Simulation summary

PbBrI [P3m1] by rev-vdW-DF2 -> theoretical band gap 2.32 eV
rock-salt MgO, (0 0 1) surface, 8.4 Å film by GGA-PBE -> theoretical band gap 3.54 eV; vs experiment: bulk MgO (Fm-3m): band gap 7.8 eV (direct)
NaCl-type LaSb, (1 1 0) surface, 6.8 Å film by GGA-PBE -> theoretical band gap 0.00 eV; vs experiment: bulk LaSb (NaCl type, Fm-3m): band gap 0 eV (a metal, no gap)
Y2HfGeO7 [Cm] by GGA-PBEsol -> theoretical band gap 4.29 eV